Simulation summary

Formula & Space group & Functional & Remark & net magnetization [μB per atom] \\
\hline
Sb$_3$O$_4$F & P2/c & r2SCAN+rVV10 & - & 0.00 \\
ScGeSe3 & R-3 & HSE06+D3 & - & 0.00 \\
SnCu$_4$Ca & F$\bar{4}$3m & r²SCAN & - & 0.00 \\
Hf$_2$Ag$_3$F$_{14}$ & P$\bar{1}$ & r²SCAN & - & 0.00 \\
Au$_2$Ca$_3$Ge$_3$ & Cmcm & r²SCAN & - & 0.00 \\
SrSeO$_4$ & I4$_1$/a & r²SCAN & - & 0.00 \\
Co$_2$Zr$_3$ & C2/m & r²SCAN & the magnetic order is undecided & 0.09 \\
Ga$_5$Mn$_2$Sc & P4/mmm & r²SCAN & the magnetic order is undecided & 0.00 \\
chalcopyrite CuGaS2 & I-42d & r2SCAN+rVV10 & - & 0.00 \\
ordered HgTe$_{0.25}$S$_{0.75}$ & Pmn2$_1$ & r2SCAN+rVV10 & - & 0.00 \\
YO & R$\bar{3}$m & r²SCAN & - & 0.00 \\
Co5Ge3 & C2/c & r²SCAN & - & 0.00 \\
V$_6$CdCu$_9$Rb$_2$O$_{26}$ & Pm & r2SCAN+U & the magnetic order is undecided & 0.02 \\
B1 YN & - & r2SCAN+rVV10 & - & 0.00 \\
GaAuI$_4$ & I$\bar{4}$ & optB86b-vdW & - & 0.00 \\
Heusler ScPd2Sn & Fm-3m & r²SCAN & - & 0.00 \\
Cr$_5$GaSe$_8$ & F$\bar{4}$3m & r²SCAN & - & 1.21 \\
TlLiHPO$_3$ & C2 & HSE06+D3 & - & 0.00 \\
RhNiGe$_2$ & Pmc2$_1$ & r²SCAN & - & 0.00 \\
α-Bi$_2$Te$_3$ & - & r2SCAN+rVV10 & - & 0.00 \\
Cs2Ba2O3 & R-3m & r2SCAN+rVV10 & - & 0.00 \\
ordered LiSn$_{0.5}$Si$_{0.5}$S$_2$ & I$\bar{4}$2m & r2SCAN+rVV10 & - & 0.00 \\
BaCa2Cl6 & P-31m & r²SCAN & - & 0.00 \\
CsErSe2 & R-3m & r2SCAN+rVV10 & 4f moments left out & 0.00 \\